DFT results

Task: estimate the rSCAN result for the (100) surface of Cs3H2F (I4/mmm) (10.8 Å film) (remark: doubtful: it includes the strain energy of another functional's geometry).
Answer: surface energy 0.23 J/m2

Q: What does BEEF-vdW give for Pt2IrMo3(1 0 0) (P2/m) (9.7 Å film)?
A: The density of states within about 0.2 eV of the Fermi level is 0.833 states/eV per atom.

Q: What does HSE give for the (11-20) surface of CaVB4 (P6/mmm) (9.1 Å film) (remark: doubtful: it includes the strain energy of another functional's geometry)?
A: The surface energy is 1.97 J/m2.

Q: What does revTPSS give for Y4SiPSe2 (P2/m) (remark: doubtful: it includes the strain energy of another functional's geometry)?
A: The formation energy is -1.70 eV/atom.